First-principles data

Q: What does HISS give for the (001) surface plane of scandium gallium aluminum oxide ScGa$_2$AlO$_6$ (C2/c) (film 10.3 angstroms in thickness)?
A: The conduction band minimum below the vacuum level is 3.1 eV.

Q: What does HISS+SOC give for the (010) surface plane of AsIrTe (Pca2$_1$) (film 6.2 angstroms in thickness)?
A: The conduction band minimum below the vacuum level is 4.0 eV.

Q: What does HISS+SOC give for the (001) surface plane of lutetium zirconium oxide Lu$_2$ZrO$_5$ (Cmcm) (film 16.1 angstroms in thickness)?
A: The conduction band minimum below the vacuum level is 1.0 eV.

Q: What does r2SCAN+D3(BJ) give for a freestanding sheet of Ga$_2$SSe (Pmn2$_1$) (1 layer thick)?
A: The conduction band minimum below the vacuum level is 3.6 eV.

Q: What does PBEsol give for a (100)-oriented film of AsBaFMg (around 11 Å in thickness, indices relative to the ordered structure's axes, outermost As exchanged for Bi)?
A: The conduction band minimum below the vacuum level is 2.9 eV.

Q: What does r2SCAN give for the (010) surface of CuCdAlS3 (Cm) (3.8 Å film)?
A: The conduction band minimum below the vacuum level is 3.4 eV.

Q: What does LDA give for the (010) surface plane of rubidium potassium carbide RbKC$_2$ (Pnma) (film 8.6 angstroms in thickness)?
A: The conduction band minimum below the vacuum level is 1.1 eV.

Task: estimate the HLE17 result for the (10$\bar{1}$0) surface plane of rubidium sodium iridium bromide Rb$_2$NaIrBr$_6$ (P$\bar{3}$m1) (film 19.1 angstroms in thickness).
Answer: conduction band minimum below the vacuum level 4.3 eV

Task: estimate the r2SCAN result for the (100) surface plane of cadmium zinc sulfide CdZnS$_2$ (Pmn2$_1$) (film 3.9 angstroms in thickness).
Answer: conduction band minimum below the vacuum level 3.4 eV

Q: What does r2SCAN give for a freestanding sheet of BiSb$_3$SeTe$_5$ (remark: doubtful)?
A: The conduction band minimum below the vacuum level is 4.2 eV.

Task: estimate the rev-vdW-DF2 result for the (100) surface plane of Mg$_2$SSe$_2$Zn (Cmc2$_1$) (film 18.5 angstroms in thickness).
Answer: conduction band minimum below the vacuum level 3.8 eV

Q: What does MVS give for the (100) surface plane of lithium radium silver arsenide LiRaAgAs$_2$ (I$\bar{4}$m2) (film 9.2 angstroms in thickness)?
A: The conduction band minimum below the vacuum level is 2.5 eV.

Q: What does HISS give for the (110) surface plane of ClNaO$_3$ (P2$_1$3) (film 9.3 angstroms in thickness)?
A: The conduction band minimum below the vacuum level is 0.9 eV.

Q: What does r2SCAN+rVV10 give for a freestanding sheet of InSbSeTe$_2$ (R$\bar{3}$m) (2-layer-thick film)?
A: The conduction band minimum below the vacuum level is 4.3 eV.

Q: What does LDA give for the (100) surface plane of intermetallic Ca$_2$CdBi$_2$ (Cmc2$_1$) (film 4.7 angstroms in thickness)?
A: The conduction band minimum below the vacuum level is 4.0 eV.

Task: estimate the r2SCAN result for the (100) surface plane of CdSeTe$_2$Zn$_2$ (I$\bar{4}$m2) (film 4.3 angstroms in thickness).
Answer: conduction band minimum below the vacuum level 3.3 eV